With optB86b-vdW, we obtain for ZnRe2O8 (zinc perrhenate) (space group P-3m1) an energy of formation of -1.69 eV/atom.

Calculations on FePt2Zn (space group P4/mmm) with r2SCAN yield an energy of formation of -0.48 eV/atom.